Relaxed structures from a DFT study of an O vacancy near the interface of amorphous La2O3 on amorphous HfO2

They can include metastable forms and reference structures, such as a clean host or a free molecule. Learned potentials proposed many of the starting structures, and made any amorphous part.

A periodic cell (Hf40La36O133, charge +2), relaxed in r2SCAN:
209
Lattice="11 0 0 0 11 0 0 0 24.8596" pbc="T T T"
La 1.956 9.253 0.025
O 8.248 2.297 0.338
O 4.435 6.235 0.296
Hf 9.567 7.144 0.268
La 1.143 4.84 0.411
O 0.507 7.458 0.739
O 0.716 10.887 0.842
La 7.677 10.667 0.971
La 4.444 1.991 1.109
O 8.902 8.573 1.441
O 0.229 3.06 1.527
La 7.401 4.389 1.489
O 5.916 8.655 1.557
O 9.363 5.697 1.703
O 2.848 8.583 2.03
O 6.065 0.685 2.389
O 4.431 3.728 2.6
La 3.979 6.111 2.771
O 9.242 0.391 2.927
La 0.675 0.734 2.938
O 1.481 5.616 2.863
O 6.314 5.893 3.011
O 3.19 0.899 3.073
La 0.722 7.861 3.101
La 4.57 9.837 3.147
La 7.759 7.719 3.323
O 7.965 3.495 3.593
La 10.459 4.232 3.57
La 7.604 1.212 4.131
O 0.891 2.588 4.421
O 9.804 7.665 4.441
O 0.937 9.906 4.401
La 3.275 2.82 4.468
O 6.808 9.552 4.502
O 4.042 8.323 4.891
O 3.947 5.123 4.983
La 6.3 4.595 5.098
O 7.321 6.536 5.678
La 9.94 9.823 5.837
O 10.078 4.289 5.911
O 5.637 2.515 6.079
La 2.672 10.194 6.128
O 8.927 0.938 6.223
La 5.98 8.359 6.378
O 2.656 1.566 6.46
La 9.553 6.422 6.599
La 2.721 6.253 6.724
O 0.668 7.458 6.684
La 0.342 2.382 6.755
O 5.16 10.432 7.134
O 0.659 10.408 7.274
O 8.358 8.87 7.359
La 6.909 0.939 7.53
O 1.832 4.153 7.485
O 3.209 8.541 7.783
O 4.676 5.167 7.91
La 3.863 2.944 7.954
La 0.954 8.543 8.761
O 9.347 6.373 8.949
O 0.545 2.086 9.207
O 7.486 2.464 9.227
La 4.583 9.762 9.315
O 2.074 6.476 9.377
O 4.353 1.177 9.515
O 5.896 7.773 9.465
La 8.129 8.643 9.645
O 6.982 10.714 9.591
La 0.794 4.573 9.847
La 7.899 4.731 9.761
La 4.277 6.046 9.953
La 9.591 1.115 10.113
O 10.266 9.743 10.22
O 2.362 9.813 10.404
O 2.85 3.639 10.47
La 2.197 1.179 10.675
O 9.659 3.605 10.662
La 6.089 1.734 11.149
O 5.832 4.203 11.129
O 7.928 5.795 11.909
O 8.337 1.288 12.078
La 0.71 9.313 12.085
O 0.109 1.142 12.217
O 10.686 7.207 12.265
O 3.877 1.523 12.358
O 0.994 4.739 12.384
O 4.305 5.92 12.415
O 7.775 9.584 12.357
La 9.647 3.314 12.927
La 3.088 3.752 12.895
Hf 6.314 5.135 12.882
La 8.559 7.66 13.163
O 7.169 3.322 13.368
O 2.109 7.679 13.387
O 2.079 10.801 13.363
Hf 8.11 0.064 13.6
O 6.079 0.736 13.622
Hf 0.706 6.257 13.669
O 6.136 7.185 13.764
Hf 4.045 7.369 13.803
Hf 3.97 0.34 14.038
O 9.985 9.919 14.108
Hf 0.512 0.756 14.262
O 4.295 9.305 14.4
O 1.333 2.539 14.527
O 5.199 4.423 14.524
O 9.612 1.556 14.553
O 10.603 4.69 14.687
O 2.459 5.231 14.872
O 7.864 5.845 14.872
O 4.191 2.045 15.022
Hf 6.3 2.461 14.963
O 10.29 7.292 14.989
O 7.666 9.018 15.423
O 7.527 0.845 15.676
O 4.443 7.038 15.693
Hf 6.637 7.163 15.852
O 2.714 10.95 15.928
Hf 1.127 3.928 15.99
Hf 9.737 8.979 16.031
O 8.09 3.387 16.084
O 0.011 0.125 16.229
Hf 4.183 4.847 16.229
Hf 9.375 5.463 16.159
O 5.128 0.053 16.367
Hf 3.97 9.191 16.489
Hf 9.299 1.515 16.722
O 2.881 3.433 16.843
O 5.441 3.064 16.876
O 0.38 5.754 16.894
O 8.615 7.217 17.011
Hf 6.856 10.342 17.042
O 10.72 3.001 17.11
Hf 3.76 1.557 17.184
O 2.276 8.426 17.245
O 5.788 8.53 17.246
O 5.948 5.598 17.268
O 8.847 10.472 17.399
Hf 1.444 10.406 17.576
O 3.323 6.013 17.678
O 10.864 8.965 17.7
Hf 7.11 3.714 17.891
O 1.866 1.416 18.073
O 8.765 4.928 18.075
O 7.852 1.844 18.199
O 3.522 10.403 18.248
Hf 1.426 6.673 18.33
O 10.103 1.11 18.999
O 1.409 4.568 18.995
Hf 4.803 6.297 19.017
O 6.246 10.411 18.967
O 4.612 1.755 19.13
Hf 0.583 2.691 19.16
Hf 8.872 6.566 19.219
O 8.458 8.554 19.183
Hf 9.838 10.059 19.309
O 10.844 7.023 19.641
O 0.907 10.366 19.561
O 6.824 6.555 19.672
O 7.026 3.474 19.88
O 4.419 4.595 19.863
Hf 4.471 10.867 19.969
O 2.713 6.7 20.086
O 4.762 8.026 20.065
Hf 6.671 8.692 20.128
O 9.941 3.328 20.295
Hf 8.425 1.908 20.354
O 8.489 10.821 20.75
O 1.707 2.667 20.838
Hf 5.232 2.897 20.816
Hf 2.406 4.726 20.845
O 3.135 9.719 21.135
O 10.326 9.173 21.225
O 9.051 5.924 21.253
O 5.748 10.029 21.396
O 0.619 5.277 21.484
Hf 1.205 10.01 21.476
O 6.694 1.718 21.638
O 4.122 1.127 21.655
Hf 3.599 7.72 21.842
O 7.554 8.016 21.769
Hf 10.796 7.093 21.934
O 3.688 3.55 22.068
Hf 10.106 4.09 22.263
O 6.065 4.315 22.261
O 9.084 2.243 22.395
Hf 7.315 6.001 22.431
O 1.522 8.188 22.426
Hf 8.537 9.649 22.534
O 2.966 5.916 22.577
O 1.081 0.494 22.699
O 5.353 6.769 22.666
Hf 2.446 2.086 22.868
Hf 5.014 10.794 23.127
O 8.358 4.462 23.345
O 9.664 8.156 23.341
O 0.64 3.186 23.356
Hf 7.253 2.638 23.47
Hf 4.467 4.841 23.618
O 10.561 5.802 23.636
O 4.113 8.903 23.632
O 6.71 9.505 23.814
O 9.076 10.813 23.959
O 3.367 0.646 24.116
O 6.065 1.044 24.236
O 7.41 6.693 24.396
O 3.053 3.498 24.47
La 10.446 1.532 24.593
Hf 5.7 7.838 24.614
O 5.836 3.688 24.699

A periodic cell (Hf40La36O133, charge +1, net moment 1 μB), relaxed in r2SCAN:
209
Lattice="11 0 0 0 11 0 0 0 24.8596" pbc="T T T"
La 1.965 9.232 0.048
O 8.246 2.277 0.34
O 4.425 6.223 0.299
Hf 9.569 7.137 0.279
La 1.131 4.824 0.417
O 0.503 7.462 0.76
O 0.723 10.873 0.848
La 7.668 10.647 0.977
La 4.439 1.969 1.123
O 0.242 3.022 1.524
La 7.407 4.385 1.476
O 8.873 8.55 1.453
O 5.9 8.645 1.571
O 9.397 5.647 1.668
O 2.854 8.57 2.059
O 6.05 0.648 2.392
O 4.421 3.7 2.606
La 3.971 6.077 2.774
La 0.687 0.718 2.949
O 1.481 5.592 2.857
O 9.247 0.365 2.965
O 6.314 5.878 3.008
O 3.201 0.863 3.122
La 0.729 7.843 3.141
La 4.573 9.802 3.205
La 7.733 7.723 3.363
O 7.954 3.476 3.571
La 10.458 4.199 3.559
La 7.589 1.193 4.14
O 0.899 2.566 4.433
O 9.793 7.642 4.426
O 0.927 9.893 4.407
La 3.295 2.796 4.516
O 6.827 9.541 4.553
O 3.947 5.108 4.975
O 4.033 8.272 4.951
La 6.312 4.587 5.085
O 7.324 6.516 5.701
La 9.893 9.823 5.822
O 10.035 4.252 5.859
O 5.592 2.528 6.056
O 8.82 0.904 6.243
La 2.649 10.213 6.158
O 2.634 1.592 6.523
La 5.976 8.304 6.499
La 9.587 6.397 6.6
O 0.686 7.473 6.61
La 2.739 6.307 6.695
La 0.325 2.404 6.775
O 5.146 10.398 7.155
O 0.599 10.442 7.251
O 8.525 8.715 7.432
La 6.807 0.979 7.543
O 1.78 4.216 7.479
O 3.137 8.585 7.799
O 4.63 5.226 7.909
La 3.788 3.029 8.029
La 0.86 8.557 8.72
O 9.662 6.085 8.937
O 5.908 7.827 9.127
O 0.5 2.126 9.206
O 7.512 2.456 9.235
O 2.076 6.56 9.44
La 4.497 9.773 9.373
O 4.383 1.195 9.499
O 7.015 10.712 9.604
La 7.941 4.709 9.739
La 8.062 8.683 9.716
La 0.719 4.684 9.845
La 4.277 6.137 9.961
La 9.572 1.094 10.118
O 10.213 9.7 10.256
O 2.224 9.945 10.279
O 2.864 3.694 10.41
La 2.159 1.254 10.675
O 9.638 3.6 10.72
O 5.855 4.184 11.124
La 6.096 1.748 11.164
O 7.825 5.982 11.753
La 0.793 9.268 12.05
O 8.349 1.272 12.092
O 0.123 1.13 12.229
O 3.871 1.569 12.337
O 10.747 7.179 12.288
O 1.006 4.724 12.403
O 4.336 5.897 12.419
O 7.78 9.583 12.375
La 3.118 3.798 12.86
Hf 6.349 5.161 12.851
La 9.745 3.246 12.959
La 8.616 7.672 13.163
O 2.097 10.779 13.346
O 7.245 3.374 13.362
Hf 4.16 7.598 13.52
O 2.16 7.655 13.461
Hf 8.111 0.061 13.619
O 6.094 0.795 13.612
Hf 0.753 6.238 13.724
O 6.208 7.195 13.721
Hf 3.978 0.375 14.007
O 10.014 9.893 14.115
Hf 0.523 0.678 14.285
O 4.391 9.415 14.448
O 5.23 4.41 14.497
O 9.614 1.5 14.572
O 1.296 2.485 14.552
O 10.61 4.676 14.71
Hf 6.32 2.508 14.945
O 2.411 5.151 14.887
O 7.893 5.862 14.857
O 4.194 2.056 15.019
O 10.326 7.284 15.013
O 7.676 9.015 15.426
O 4.44 7.083 15.523
O 7.513 0.837 15.685
Hf 6.593 7.165 15.792
O 2.696 10.96 15.922
Hf 1.125 3.871 16.006
O 8.085 3.377 16.08
Hf 4.147 4.908 16.15
Hf 9.742 8.961 16.058
Hf 9.383 5.475 16.162
O 0 0.099 16.257
O 5.117 0.069 16.424
Hf 3.957 9.171 16.453
Hf 9.286 1.496 16.73
O 2.904 3.461 16.85
O 5.447 3.073 16.86
O 0.385 5.732 16.91
O 8.658 7.231 17.028
Hf 6.842 10.324 17.029
O 10.695 2.98 17.139
Hf 3.768 1.575 17.167
O 5.932 5.622 17.217
O 2.245 8.426 17.213
O 5.768 8.51 17.221
O 8.833 10.464 17.421
O 3.333 6.066 17.638
Hf 1.453 10.401 17.59
O 10.862 8.96 17.737
Hf 7.098 3.712 17.879
O 1.866 1.428 18.069
O 8.751 4.928 18.066
O 7.851 1.85 18.209
Hf 1.424 6.682 18.316
O 3.507 10.375 18.259
O 10.092 1.106 19.027
O 1.418 4.554 18.992
Hf 4.809 6.294 18.985
O 6.243 10.386 18.968
O 4.615 1.748 19.129
Hf 0.579 2.682 19.166
Hf 8.875 6.564 19.209
O 8.461 8.549 19.208
Hf 9.836 10.059 19.322
O 6.825 6.551 19.648
O 10.846 7.01 19.65
O 0.908 10.381 19.578
O 4.42 4.596 19.845
O 7.018 3.475 19.877
Hf 4.469 10.858 19.956
O 2.704 6.694 20.078
O 4.762 8.005 20.065
Hf 6.667 8.68 20.131
O 9.934 3.33 20.302
Hf 8.421 1.907 20.35
O 1.703 2.66 20.847
Hf 5.231 2.894 20.806
Hf 2.406 4.722 20.833
O 8.483 10.817 20.767
O 3.136 9.708 21.141
O 10.328 9.167 21.237
O 9.047 5.917 21.26
O 5.741 10.016 21.398
O 0.62 5.264 21.488
Hf 1.208 10.003 21.486
O 6.689 1.717 21.637
O 4.117 1.119 21.654
Hf 3.6 7.709 21.838
O 7.544 8.004 21.778
Hf 10.797 7.081 21.933
O 3.69 3.547 22.061
Hf 10.104 4.083 22.269
O 6.067 4.309 22.265
O 9.08 2.236 22.402
Hf 7.317 5.993 22.446
O 1.522 8.177 22.432
Hf 8.532 9.634 22.538
O 2.968 5.908 22.572
O 1.08 0.49 22.705
O 5.353 6.761 22.676
Hf 2.446 2.083 22.866
Hf 5.005 10.783 23.125
O 9.655 8.134 23.343
O 0.634 3.176 23.362
O 8.358 4.452 23.361
Hf 7.248 2.625 23.471
Hf 4.465 4.831 23.617
O 10.567 5.795 23.64
O 4.11 8.892 23.638
O 6.705 9.492 23.824
O 9.078 10.789 23.97
O 3.364 0.638 24.119
O 6.062 1.029 24.235
O 7.402 6.679 24.412
O 3.051 3.487 24.467
La 10.449 1.512 24.592
Hf 5.694 7.828 24.627
O 5.83 3.672 24.703

A periodic cell (Hf40La36O133, charge -1, net moment 1 μB), relaxed in r2SCAN:
209
Lattice="11 0 0 0 11 0 0 0 24.8596" pbc="T T T"
La 1.977 9.143 0.104
La 1.233 4.673 0.334
O 4.426 6.147 0.291
O 8.274 2.154 0.372
Hf 9.673 7.098 0.357
O 0.59 7.341 0.879
La 7.61 10.539 0.932
O 0.705 10.8 0.879
La 4.353 1.934 1.093
O 0.306 3.004 1.501
La 7.58 4.344 1.473
O 8.864 8.501 1.456
O 5.895 8.557 1.594
O 9.504 5.608 1.731
O 2.893 8.525 2.07
O 5.997 0.599 2.257
O 3.636 3.81 2.323
La 4.019 6.003 2.826
La 0.733 0.783 2.969
O 6.353 5.697 3.037
O 3.231 0.831 3.091
La 4.547 9.783 3.243
La 0.768 7.968 3.338
O 9.462 0.141 3.381
La 7.666 7.701 3.428
O 8.146 3.468 3.557
La 10.578 4.271 3.696
O 1.551 5.872 3.779
La 7.548 1.223 4.014
O 0.949 2.572 4.535
La 3.43 2.761 4.511
O 9.708 7.847 4.463
O 6.591 9.425 4.497
O 1.095 10.022 4.479
O 4.254 4.92 4.997
O 3.846 8.198 4.992
O 5.734 2.25 5.25
La 6.565 4.502 5.31
La 9.855 10.068 5.707
O 7.303 6.657 5.796
O 10.014 4.375 5.887
O 8.455 0.909 6.192
La 2.567 6.392 6.272
La 2.639 10.43 6.263
O 0.649 7.694 6.479
La 9.578 6.576 6.623
La 5.64 8.194 6.59
O 2.819 1.922 6.713
La 0.493 2.608 6.91
O 5.044 10.445 7.116
O 0.549 10.878 7.191
La 6.529 1.224 7.413
O 1.682 4.552 7.611
O 9.067 8.833 7.647
O 4.369 5.894 7.766
O 6.473 3.561 7.89
O 3.047 8.647 7.854
La 3.889 3.525 8.228
La 0.634 8.813 8.557
O 9.582 6.054 8.936
O 5.902 8.139 9.098
O 0.549 2.378 9.32
La 4.357 9.991 9.413
O 7.412 0.275 9.514
O 4.438 1.432 9.492
La 7.7 4.817 9.566
La 8.031 8.963 9.714
La 0.522 4.931 9.915
La 3.896 6.63 9.873
O 1.624 7.093 9.998
O 2.081 10.31 10.014
La 9.736 1.016 10.178
O 2.89 4.181 10.314
O 10.226 9.655 10.37
O 9.211 3.435 10.515
La 2.179 1.44 10.72
O 5.899 4.109 11.112
La 6.1 1.72 11.282
O 7.886 5.939 11.758
La 1.269 8.899 11.795
O 8.391 1.227 12.111
O 0.11 1.35 12.216
O 4.479 6.022 12.256
O 7.724 9.573 12.323
O 3.843 1.849 12.378
O 0.901 4.675 12.407
O 10.791 7.129 12.38
La 3.172 4.056 12.702
Hf 6.374 5.166 12.796
La 9.623 3.276 12.871
La 8.682 7.689 13.124
O 2.046 10.75 13.226
Hf 4.283 7.767 13.334
O 7.218 3.349 13.356
O 2.285 7.473 13.533
Hf 8.085 0.022 13.614
O 6.105 0.8 13.572
O 6.252 7.211 13.69
Hf 3.932 0.321 13.811
Hf 0.751 6.188 13.825
Hf 0.426 0.601 14.143
O 9.903 9.887 14.141
O 5.184 4.378 14.439
O 9.58 1.521 14.543
O 4.457 9.446 14.5
O 1.318 2.294 14.651
O 10.6 4.581 14.73
Hf 6.288 2.454 14.933
O 2.38 5.056 14.886
O 7.912 5.841 14.86
O 10.342 7.254 15.044
O 4.257 1.87 15.053
O 4.466 7.054 15.482
O 7.676 8.943 15.468
O 7.492 0.76 15.686
Hf 6.568 7.118 15.762
Hf 1.134 3.726 15.979
O 2.729 10.835 15.966
O 8.087 3.323 16.074
Hf 4.13 4.902 16.1
Hf 9.744 8.936 16.073
O 10.989 0.024 16.21
Hf 9.393 5.423 16.171
Hf 3.964 9.104 16.458
O 5.141 10.988 16.61
Hf 9.287 1.44 16.674
O 5.46 3.019 16.848
O 2.935 3.415 16.827
O 0.396 5.666 16.914
Hf 3.778 1.504 17.123
O 8.723 7.18 17.08
Hf 6.859 10.229 17.063
O 10.69 2.904 17.17
O 5.945 5.563 17.198
O 2.225 8.347 17.191
O 5.779 8.416 17.265
O 8.851 10.435 17.455
O 3.347 6.026 17.64
Hf 1.457 10.337 17.568
O 10.863 8.922 17.759
Hf 7.108 3.646 17.861
O 1.868 1.367 18.053
O 8.759 4.864 18.069
O 7.906 1.806 18.214
Hf 1.437 6.622 18.299
O 3.476 10.243 18.336
O 1.443 4.486 18.998
Hf 4.851 6.248 18.956
O 6.285 10.302 19.022
O 10.128 1.04 19.126
O 4.631 1.676 19.137
Hf 0.59 2.614 19.161
Hf 8.901 6.51 19.194
O 8.487 8.497 19.249
Hf 9.866 10.001 19.346
O 6.861 6.497 19.642
O 0.941 10.295 19.595
O 10.867 6.94 19.667
O 4.471 4.554 19.83
O 7.045 3.42 19.871
Hf 4.495 10.782 19.95
O 2.712 6.638 20.095
O 4.789 7.923 20.096
Hf 6.692 8.603 20.168
O 9.955 3.286 20.322
Hf 8.454 1.851 20.351
O 1.73 2.591 20.843
Hf 5.27 2.826 20.776
Hf 2.44 4.666 20.814
O 8.51 10.75 20.811
O 3.181 9.644 21.205
O 9.075 5.841 21.302
O 10.353 9.09 21.265
O 5.761 9.934 21.43
O 0.657 5.189 21.509
Hf 1.242 9.923 21.495
O 6.721 1.668 21.633
O 4.139 1.048 21.664
O 7.578 7.925 21.822
Hf 10.829 7.004 21.948
Hf 3.624 7.627 21.854
O 3.742 3.494 22.011
Hf 10.12 4.024 22.282
O 6.133 4.222 22.311
O 9.099 2.178 22.424
O 1.55 8.095 22.447
Hf 7.368 5.923 22.511
Hf 8.581 9.549 22.548
O 2.997 5.826 22.594
O 1.085 0.431 22.689
O 5.391 6.667 22.691
Hf 2.49 2.001 22.803
Hf 4.996 10.685 23.133
O 0.657 3.113 23.367
O 8.405 4.375 23.439
O 9.721 8.068 23.392
Hf 7.26 2.547 23.493
Hf 4.519 4.755 23.608
O 10.623 5.726 23.672
O 4.121 8.793 23.669
O 6.706 9.415 23.855
O 9.078 10.72 23.983
O 3.357 0.555 24.127
O 6.057 0.969 24.195
O 3.084 3.367 24.353
O 7.431 6.604 24.463
La 10.482 1.422 24.57
Hf 5.699 7.73 24.664
O 5.855 3.614 24.774

A periodic cell (Hf40La36O133, charge -2), relaxed in r2SCAN:
209
Lattice="11 0 0 0 11 0 0 0 24.8596" pbc="T T T"
La 1.97 9.135 0.111
La 1.231 4.671 0.349
O 4.421 6.145 0.294
O 8.27 2.152 0.372
Hf 9.664 7.091 0.364
O 0.579 7.341 0.89
La 7.602 10.536 0.937
O 0.696 10.793 0.877
La 4.348 1.931 1.091
O 0.309 2.994 1.503
La 7.571 4.333 1.491
O 8.848 8.492 1.46
O 5.882 8.553 1.597
O 9.505 5.587 1.724
O 2.886 8.522 2.069
O 5.992 0.604 2.25
O 3.63 3.805 2.318
La 4.017 6.001 2.838
La 0.738 0.767 2.972
O 6.348 5.69 3.036
O 3.232 0.827 3.069
La 4.541 9.775 3.253
O 9.47 0.143 3.39
La 7.646 7.705 3.444
La 0.768 7.958 3.356
O 8.139 3.454 3.572
La 10.573 4.251 3.701
O 1.54 5.849 3.758
La 7.533 1.194 4.031
O 0.952 2.556 4.534
La 3.429 2.746 4.506
O 9.699 7.847 4.456
O 6.605 9.465 4.462
O 1.121 10.013 4.478
O 4.247 4.89 4.987
O 3.874 8.13 4.951
O 5.722 2.229 5.251
La 6.551 4.486 5.333
La 9.86 10.065 5.714
O 7.3 6.649 5.789
O 10.037 4.369 5.896
O 8.438 0.888 6.203
La 2.563 6.38 6.268
La 2.654 10.428 6.293
O 0.639 7.686 6.45
La 9.57 6.573 6.618
La 5.608 8.137 6.638
O 2.836 1.916 6.721
La 0.51 2.595 6.915
O 5.047 10.406 7.122
O 0.552 10.878 7.181
La 6.506 1.196 7.433
O 1.722 4.535 7.606
O 9.074 8.821 7.633
O 4.415 5.944 7.689
O 3.043 8.623 7.818
O 6.476 3.565 7.86
La 3.909 3.538 8.225
La 0.641 8.785 8.55
O 9.569 6.064 8.929
O 5.923 8.101 9.121
O 0.543 2.36 9.301
O 7.414 0.253 9.519
O 4.462 1.43 9.466
La 4.377 9.941 9.469
La 7.704 4.81 9.57
La 8.053 8.945 9.712
La 0.509 4.905 9.92
La 3.887 6.561 9.879
O 1.61 7.038 9.944
O 2.087 10.303 9.964
La 9.751 1.01 10.186
O 2.859 4.117 10.326
O 10.234 9.66 10.34
O 9.255 3.466 10.519
La 2.222 1.442 10.683
O 5.896 4.126 11.082
La 6.094 1.695 11.276
O 7.891 5.944 11.761
La 1.327 8.9 11.761
O 8.405 1.249 12.105
O 0.124 1.362 12.216
O 4.466 6.01 12.259
O 7.743 9.589 12.318
O 3.834 1.88 12.375
O 0.887 4.713 12.412
O 10.803 7.176 12.385
La 3.154 4.061 12.716
Hf 6.356 5.178 12.778
La 9.62 3.297 12.875
La 8.686 7.703 13.128
Hf 4.291 7.847 13.228
O 2.051 10.748 13.235
O 7.214 3.371 13.345
O 2.305 7.505 13.523
Hf 8.094 0.043 13.611
O 6.132 0.816 13.562
Hf 3.943 0.305 13.75
O 6.241 7.235 13.658
Hf 0.763 6.228 13.824
Hf 0.428 0.606 14.13
O 9.893 9.903 14.161
O 5.184 4.381 14.441
O 9.58 1.532 14.542
O 4.461 9.449 14.514
O 1.307 2.307 14.652
O 10.598 4.609 14.732
Hf 6.282 2.46 14.921
O 2.367 5.081 14.889
O 7.903 5.871 14.873
O 4.275 1.85 15.042
O 10.347 7.271 15.051
O 4.461 7.04 15.473
O 7.673 8.938 15.48
O 7.491 0.757 15.692
Hf 6.529 7.132 15.734
Hf 1.125 3.741 15.975
O 2.723 10.831 15.997
O 8.089 3.326 16.068
Hf 4.122 4.933 16.085
Hf 9.745 8.952 16.085
O 10.985 0.035 16.218
Hf 9.393 5.453 16.171
Hf 3.948 9.1 16.453
O 5.134 10.986 16.641
Hf 9.287 1.442 16.668
O 5.461 3.013 16.849
O 2.934 3.426 16.807
O 0.394 5.673 16.929
Hf 3.778 1.515 17.097
O 8.768 7.202 17.108
Hf 6.854 10.225 17.06
O 10.694 2.904 17.175
O 5.943 5.568 17.197
O 2.204 8.34 17.182
O 5.767 8.411 17.264
O 8.844 10.44 17.469
Hf 1.458 10.346 17.581
O 3.346 6.036 17.652
Hf 7.109 3.649 17.848
O 10.862 8.941 17.778
O 1.877 1.373 18.065
O 8.755 4.875 18.063
O 7.917 1.817 18.218
Hf 1.438 6.635 18.303
O 3.465 10.206 18.364
O 1.448 4.487 19.003
Hf 4.862 6.25 18.951
O 6.287 10.297 19.028
O 10.131 1.047 19.139
O 4.627 1.675 19.137
Hf 0.593 2.617 19.16
Hf 8.908 6.52 19.189
O 8.49 8.505 19.272
Hf 9.867 10.011 19.357
O 6.867 6.503 19.644
O 0.942 10.306 19.615
O 10.869 6.947 19.679
O 4.469 4.564 19.835
O 7.038 3.428 19.864
Hf 4.495 10.784 19.945
O 2.7 6.647 20.109
O 4.789 7.917 20.104
Hf 6.691 8.604 20.175
Hf 8.453 1.861 20.348
O 9.953 3.295 20.325
Hf 5.268 2.828 20.769
Hf 2.438 4.671 20.816
O 8.512 10.761 20.824
O 1.725 2.597 20.851
O 3.185 9.648 21.226
O 9.075 5.846 21.311
O 10.352 9.095 21.279
O 5.761 9.937 21.434
O 0.655 5.191 21.514
Hf 1.243 9.926 21.508
O 6.721 1.679 21.629
O 4.137 1.051 21.666
O 7.573 7.928 21.834
Hf 3.62 7.625 21.856
O 3.742 3.497 22.01
Hf 10.827 7.005 21.954
Hf 10.119 4.026 22.288
O 6.132 4.224 22.313
O 9.099 2.182 22.429
Hf 7.367 5.924 22.514
O 1.548 8.095 22.458
O 2.993 5.826 22.602
Hf 8.579 9.551 22.552
O 1.079 0.439 22.693
O 5.388 6.667 22.695
Hf 2.488 2.005 22.803
Hf 4.986 10.681 23.133
O 0.654 3.116 23.375
O 8.404 4.377 23.442
O 9.716 8.066 23.4
Hf 7.257 2.549 23.492
Hf 4.518 4.756 23.609
O 10.625 5.726 23.68
O 4.117 8.79 23.678
O 6.699 9.415 23.863
O 9.074 10.718 23.992
O 3.35 0.554 24.127
O 6.052 0.969 24.187
O 3.081 3.368 24.352
O 7.426 6.602 24.467
La 10.478 1.423 24.573
Hf 5.693 7.728 24.669
O 5.854 3.614 24.775
